Calculations on a neutral O interstitial in Mn5PtNi6 (Pmmm) (24-atom cell, from the pure elements) with BEEF-vdW (remark: doubtful: it includes the strain energy of another functional's geometry) yield an energy of formation of 0.05 eV.